DFT results

According to RPBE//rev-vdW-DF2, the reaction CH3N(CH2)CHCN(CH2)CH3* → CH3N(CH2)CCHN(CH2)CH2* + H* on Ni-terminated δ-Ni2Si(100) (axes b < a < c) (remark: the barrier may be too low, as DFT didn't follow the whole path) has an intrinsic activation energy of the surface step, from the adsorbed reactant of 1.08 eV.

According to HSE06 on r²SCAN geometries, interstitial H (charge 0; as H on metal; nearest metals Zn at 1.7 Å, Zn at 1.8 Å, Ga at 2.9 Å, Ga at 3.0 Å and In at 3.1 Å) in amorphous mixed oxide of indium, gallium and zinc in the atomic proportions 1:4:1 (remark: not checked against measurements; a learned potential made the glass; the structure isn't a minimum in HSE06; this form is never the stable one in HSE06) has an overall ESR hyperfine broadening from In, Ga and H nuclei (standard deviation σ) of 16.1 mT, a standard deviation of the full EPR spectrum due to In, Ga and H hyperfine splittings excluding the largest-contributing nucleus of 4.6 mT and a spin-density participation ratio normalised to a cell of about 170 atoms of 0.037.

According to DLPNO-CCSD(T)/CBS//B3LYP-D4 plus ωB97M-V/SMD solvation, the aqueous cleavage of the Al-N bond of [Al(OH)3-NH2]⁻ (a cluster model of AlN in an alkali) by water (hydrolysis in pure water, 3 additional explicit water molecules) (remark: this method missed its lab check; the metal has fewer neighbors than in many solids, so may react far more easily than its film; the metal may hold too few waters; ωB97M-V's barriers on metals are below measured ones) has a Gibbs free energy of activation ΔG‡ at 25 °C for the greatest climb from the reactants or any previously reached minimum of 3.5 kJ mol⁻¹ and a log10 of the Eyring rate constant per bond (s⁻¹) in pure water at 25 °C of 12.2.

According to CCSD(T)//PBE0-D3(BJ), the gas-phase reaction InEt → In + Et (remark: not checked against measurements; spin-orbit coupling is treated only roughly) has a bond-breaking enthalpy at 298 K of 189.8 kJ mol⁻¹.

According to optB88-vdW//r²SCAN+rVV10, tetrakis(dimethylamido)hafnium adsorbed on a full inhibitor layer of butylamine (bound by BuNH2 → C4H10N* + ½ H2; 6.1 per nm²) on clean Cu(111) (1.48 nm² supercell) (remark: not checked against measurements) has an energy of molecular adsorption, with negative values meaning bound of -0.65 eV.

At the RPBE-D3//r²SCAN+rVV10 level, atomic O adsorbed on bare α-quartz SiO2(0001), closed by siloxane bridges (coverage 0.70 per nm²) (remark: not checked against measurements) shows an adsorbate binding energy E_b (more negative = stronger binding) of -0.10 eV and an adsorption energy relative to ½ O2 of 2.79 eV.

At the scalar-relativistic ωB97M-V level, an isolated pair of neutral Y and Au atoms (lowest electronic state found, head-on collision, by centre-of-mass energy) (remark: not checked against measurements) shows a minimum approach distance at an energy of 1000 eV of 0.722 Å and a minimum approach distance at an energy of 3000 eV of 0.527 Å.

According to r²SCAN+rVV10, acetic acid adsorbed on bare C54-TiSi2(001) (coverage 0.64 per nm², intact) (remark: the thin slab distorts; the surface is metastable, as it has a lower form) has a minimum O-Ti distance between adsorbate O and surface Ti of 2.15 Å, a minimum C-Si distance between adsorbate C and surface Si of 1.98 Å, a minimum O-Si distance between adsorbate O and surface Si of 1.83 Å, a largest change in d(C–O) from the free to the adsorbed molecule of 0.219 Å, a maximum change in C–C bond length upon adsorption of 0.007 Å and a largest change in d(C–H) from the free to the adsorbed molecule of 0.006 Å.

According to LAK on r²SCAN geometries, an In atom (neighbours O at 2.04, 2.13, 2.14, 2.23 and 2.23 Å; nearest metal Ga at 2.95 Å; 4.39 Å from the defect) at an O vacancy (charge +1; the missing O was bonded to 1 In and 2 Ga; nearest metals Ga at 1.8 Å, Ga at 1.9 Å, In at 2.0 Å, Ga at 3.0 Å and Ga at 3.3 Å) in amorphous indium-gallium oxide (1:2 In:Ga) (remark: a learned potential made the glass; this form is never the stable one in HSE06) has a site-projected s spin magnetisation (PAW sphere) of 0.005 electrons, a n_p↑ − n_p↓ within the atomic PAW sphere of 0.002 electrons and a spin-up minus spin-down d occupation in the atom's PAW sphere of 0.000 electrons.

At the DLPNO-CCSD(T)/CBS//B3LYP-D4 plus ωB97M-V/SMD solvation level, the aqueous cleavage of the Si-C bond of Si(OH)3-CH2OH (a cluster model of a low-k film, as made or after a plasma) by acid hydrolysis with H3O⁺ (dissociative mechanism, 3 additional explicit waters, etchant concentration 1 mol/L) (remark: this method missed its lab check; probably too high, as the hydronium must stay beside the bond) shows a Gibbs free energy of activation ΔG‡ at 25 °C for the greatest climb from the reactants or any previously reached minimum of 196.3 kJ mol⁻¹ and a log10 of the per-bond transition state theory rate in s⁻¹ at 25 °C in 1 M etchant of -21.6.

According to r²SCAN ΔSCF on r²SCAN+rVV10 geometries, a Hf atom (in C6H18HfN3; bonded to 3 N, and to 2 N of the surface) of the adsorbed product of the step N-H* + Hf(NMe2)4 → N-Hf(NMe2)3* + HNMe2 on non-crystalline Si3N4 functionalized with NH2 at 4.3 groups/nm² and NH at 4.3 groups/nm² (adsorbed at an areal density of 0.86/nm²) (remark: not checked against measurements; one small patch, and a learned potential made the glass; the surface is metastable, as it has a lower form; the product may have lower forms; less sure for a transition metal in a compound) has a change in hafnium 4f7/2 binding energy from Hf bound to 4 N in tetrakis(dimethylamino)hafnium gas of -0.43 eV, an initial-state part of the Hf 4f7/2 shift (relative to Hf bonded to 4 N in gaseous Hf(NMe2)4) of 0.54 eV and a final-state (screening) part of the Hf 4f7/2 shift (relative to Hf bonded to 4 N in gaseous Hf(NMe2)4) of -0.97 eV.

At the ωB97M-V//ωB97X-D3(BJ) level, the gas-phase dissociative ionization e⁻ + SnH3(vinyl) → SnH3 + C2H3⁺ + 2 e⁻ (remark: not checked against measurements) shows a thermodynamic threshold (T = 0 K) of 11.67 eV.